Calculations on hexagonal Ba3(BO3)P (space group P63/mmc, No. 194) with BSE on r2SCAN yield a linear dichroism in P K-edge XAS of 0.08 Mb and a BSE core-exciton binding energy of the first P K-edge peak of -0.9 eV.